First-principles data

orthorhombic CNbV$_2$ (No. 63) / r²SCAN / intrinsic resistivity at 300 K: 16.2 μΩ cm
monoclinic GePb$_2$Te$_3$ (No. 12), constrained to the GeSn$_2$Te$_3$ lattice / PBEsol / theoretical E$_g$ (direct): 0.423 eV
monoclinic BaF$_2$Sr (No. 12) / optB88-vdW / DOS within ~0.4 eV of E$_F$: 0.362 states/eV per atom
tetragonal Hg$_4$MgSe$_5$ (No. 119) / PBEsol (remark: doubtful) / mean phonon thermal conductivity κ$_{ph}$ at a temperature of 300 K: 0.944 W m-1 K-1 / κ$_L$ perpendicular to c at 300 K: 1.064 W m-1 K-1 / mean phonon thermal conductivity κ$_{ph}$ at 300 K, excluding phonon-isotope scattering: 0.949 W m-1 K-1
rhombohedral P$_2$SnZn (No. 160) / r²SCAN (remark: without LO-TO splitting) / highest Γ-point phonon frequency: 340 cm⁻¹
monoclinic Cd$_5$MgTe$_7$Zn (No. 8), P = 4 GPa / HSE12 / theoretical E$_g$ (direct): 2.383 eV
triclinic Cd$_2$S$_5$SeZn$_4$ (No. 1), uniaxially strained by +1% along [001] / r²SCAN / strain energy E$_s$: 0.524 meV atom⁻¹ / uniaxial stress σ (positive in tension): 0.771 GPa
2H-CuAlO2 (P63/mmc), +1.6% biaxial strain in the (10-10) plane, other dimensions held / HSE06 / theoretical band gap: 3.27 eV
tetragonal Co$_2$SrZr (No. 123), constrained to the CaZrCo$_2$ lattice / r²SCAN / DOS within ~0.2 eV of E$_F$: 0.587 states/eV per atom / average v$_F$: 4.602 10⁵ m/s / spin polarisation of the electronic states near the Fermi level: 1.27 % / maximum local spin moment: 1.208 Bohr magnetons
ScMoFe4 (F-43m) / r2SCAN+rVV10 (remark: doubtful) / DOS within ~0.2 eV of E$_F$: 1.095 states/eV per atom / spin polarisation of the electronic states near the Fermi level: 43.47 % / maximum local spin moment: 2.484 Bohr magnetons
chalcopyrite BeN$_2$Si / r²SCAN (remark: without LO-TO splitting) / highest Γ-point phonon frequency: 902 cm⁻¹
orthorhombic Al$_2$NbTi$_2$ (No. 38), constrained to the Ti$_2$VAl$_2$ lattice / HSE06 / theoretical band gap: 0.00 eV